Computed values

amorphous SiO2 with 1.4 free OH per nm², etch step (*O)SiF3 + HCl(g) → *OH + SiClF3(g) (HCl breaking the last Si-O back bond; once the site has reacted with 2 HF), at the Si that starts bonded to F at 1.56, F at 1.57, F at 1.58 and O at 1.59 Å, whose 1.59 Å bond breaks, 1.45 nm² cell; r2SCAN+rVV10 (remark: one patch of a glass that a learned potential made; one site of one small amorphous model; the surface is metastable, as it has a lower form); slab valence band maximum (VBM) including surface states, relative to vacuum, before reaction -7.97 eV; position of the slab's lowest empty level prior to reaction, with the vacuum level set to zero -2.32 eV; dipole change Δμ per cell along the outward surface normal (TS minus starting surface) -0.24 e Å
amorphous 5:1:3 indium-gallium-zinc oxide, O atom (bonded to 4 In; 3.42 Å from the defect) at an O vacancy (charge +2; the missing O was bonded to 2 In and 2 Zn; nearest metals Zn at 2.4 Å, In at 2.6 Å, Zn at 2.6 Å, In at 2.7 Å and In at 3.3 Å); r²SCAN (remark: such values missed their lab check; a learned potential made the glass; includes a lasting rearrangement of the glass); C_Q (e²qQ/h) of ¹⁷O 2.92 MHz; asymmetry η_Q of the quadrupole coupling tensor 0.73
Rh (No. 225), Mn_Rh-O_i pair, 108-atom host supercell; r²SCAN (remark: not checked against measurements; only an order of magnitude, with no vibrational entropy); log₁₀ K_eq for the pairing reaction X + Y ⇌ XY at 100 °C (dilute limit, concentrations normalized per host atom) 8.9; log₁₀ K_eq for the pairing reaction X + Y ⇌ XY at 400 °C (dilute limit, concentrations normalized per host atom) 5.2
gas-phase dissociative ionization e⁻ + Al(NMe2)3 → Al(NMe2)2 + NMe2⁺ (rearranged) + 2 e⁻; r2SCAN-D4//ωB97X-D3(BJ) (remark: not checked against measurements); reaction threshold energy from thermochemistry at 0 K 9.62 eV
hydrogen-passivated Si0.5Ge0.5(100)-2×1 surface (one H on each dimer atom), surface Si atom (bonded to 2 Si and Ge, and to Al of the adsorbate; 0.1 Å below the adsorbate-free surface's top heavy atom) beside the adsorbed product of the step Si-H* + AlCl3 → Si-AlCl2* + HCl, coverage 0.82 × 10¹⁴ cm⁻²; r2SCAN ΔSCF on r2SCAN+rVV10 geometries (remark: its lab check passed, but had no case like this; one random arrangement of the alloy; the product may have lower forms); Si 2p3/2 core ionization energy (relative to the vacuum level of the surface with no adsorbate, calibrated using one experimental peak) 103.87 eV; binding energy offset of the silicon 2p3/2 photoemission peak from the substrate's own peak -0.09 eV; Si 2p3/2 XPS shift due to initial-state effects, measured from the substrate's own peak -0.20 eV; screening component of the substrate-referenced silicon 2p3/2 binding-energy shift 0.11 eV
MgZnO2(Pmc21):Sn_Zn 12.5%, 2.6×10²¹ cm⁻³, periodically doped ordered alloy, neutral impurities, r2SCAN cell parameters from before doping, excluding SOC; TASK on r2SCAN geometries (remark: not checked against measurements; the host is distorted throughout the cell); dopant-induced VB edge shift (host-core reference) -0.056 eV; unfolded spectral weight of the valence band maximum 74 %; tin character of the valence band edge 0.1 %
aqueous equilibrium [Pb(C2HO4)(H2O)2]⁺ + H2O ⇌ [Pb(C2O4)(H2O)3] + H⁺, ligand, in any protonation state: oxalate; ωB97M-V/SMD//B3LYP-D4 with 12 explicit outer waters (remark: this method missed its lab check; the method's mean absolute error on like measurements is 1.6 log units); −log K_a at 25 °C -0.9; standard Gibbs free energy of reaction at 25 °C -5.3 kJ mol⁻¹
indium zinc oxide (amorphous, 1 In per 5 Zn), Zn atom (neighbours O at 1.88, 2.03 and 2.20 Å; H at 1.56 Å; nearest metal Zn at 2.59 Å; 1.56 Å from the defect) at an O vacancy holding one H (charge -1; as H on metal; the missing O was bonded to 1 In and 3 Zn; nearest metals Zn at 1.6 Å, Zn at 1.9 Å, In at 2.1 Å, Zn at 2.5 Å and Zn at 3.1 Å); HSE06 on r2SCAN geometries (remark: such values missed their lab check; a learned potential made the glass; it may ionize in a larger cell; metals trap two of the electrons, and in HSE06 such forms are almost never as stable as charge +1; the sign means little, as η is near 1); C_Q (e²qQ/h) of ⁶⁷Zn -37.4 MHz; asymmetry η_Q of the quadrupole coupling tensor 0.97
Al-doped monoclinic Hf0.25Zr0.75O2 (P21/c) with Al on 6.25% of cation sites and charge-compensating vacancies on 1.56% of O sites, cell and ions relaxed to zero stress, single Zr23Hf7Al2O63 SQS cell; HSE06 on r2SCAN+rVV10 geometries (remark: not checked against measurements); energy relative to the polar orthorhombic Pca2_1 phase -61.1 meV per formula unit
hafnium zirconium oxide (HfZrO4) (No. 7), Sr dopant on a Hf site, M_tot = 2 μ_B at q = +2, M_tot = 1 μ_B at q = +1; DD-r2SCAN (remark: the same atoms are lower as another defect; from an extrapolated curve; such values missed their lab check); lattice relaxation energy in charge state +2, starting from the relaxed structure of charge state +1 1.23 eV; S_HR in charge state +2, from the geometry of charge state +1 38
WO3 with an amorphous structure, reaction W-O + H2S → W-SH + H-O of one molecule with one W-O bond, product of attack on a representative 1.81 Å W–O bond, attacked W initially coordinated by 4 O, leaving O by 2 W at 124° to that bond; r2SCAN+rVV10 (remark: a learned potential made the glass; its cells are open ones, with large voids; the attacked bond doesn't fully break); W–O distance for the scissile bond (attacked to departing atom) 2.08 Å; W–S_mol distance at the attacked W 2.39 Å; S–H distance (S from the molecule, H the transferred atom) 3.32 Å; O···H distance (leaving atom to transferred atom) 0.98 Å
the aqueous conversion of [Sc(C2H4NO2)(OH)(H2O)4]⁺ (pentagonal bipyramidal, singlet, ligand bound by 1 amine N and 1 carboxyl O) to [Sc(C2H5NO2)(OH)2(H2O)3]⁺ (octahedral, singlet, ligand bound by 1 carboxyl O, protonated at amine N), balanced by liquid water; ligand, in any protonation state: glycinate; r2SCAN-D4/SMD//B3LYP-D4 with no outer waters (remark: not checked against measurements); standard Gibbs free energy change at 25 °C 1.9 kJ mol⁻¹
Pt at the Σ5 symmetric tilt grain boundary on the (210) plane with [001] tilt axis in fcc Ir, A = 0.83 nm² per solute; r²SCAN (remark: only its sign was checked against measurements; the fracture surfaces are metastable); Rice-Wang embrittlement energy per solute atom, signed negative for embrittlers and positive for cohesion enhancers, solute at its lowest-energy site on either fracture surface -0.50 eV; Δ(2γ_int), solute at its most stable site on either fracture surface -0.10 J/m^2
bixbyite In2O3 (Ia-3), Be on In's site, charge 0, spin 1/2, on the In site with 6 O at a mean 2.19 Å, about C1 symmetry, nucleus: In with 6 O at 2.13 to 2.28 Å, 4.75 Å from the atom with the most spin; DD-PBE0 on HSE06 geometries (remark: a lower, rearranged state exists); C_Q(¹¹⁵In) -87.7 MHz; net spin within the atom's Voronoi cell 0.001 electrons
first transition state for cleavage of the Si–Ge bond in the SiGe cluster model Si(GeH3)(OH)2-GeH3 by HF2⁻ in aqueous solution, 4 further explicit waters, etchant at 1 mol/L, associative path; at this point: Si-F forms; B3LYP-D4/C-PCM; silicon–germanium separation along the bond to the leaving group 2.397 Å; abs(ν_imag) 126 cm⁻¹; silicon–fluorine separation along the forming bond 2.118 Å; entering group–reaction centre–leaving group angle 81 degrees
MgO (Fm-3m), Sc on Mg's site next to Sc on Mg's site, in its lowest form at each charge; DD-r2SCAN (remark: not checked against measurements); charge-state transition level (0/1+) referenced to the VBM 7.29 eV; linear pressure coefficient of ε(+1/0) − E_VBM 8 meV/GPa; linear pressure coefficient of E_CBM − ε(+1/0) 57 meV/GPa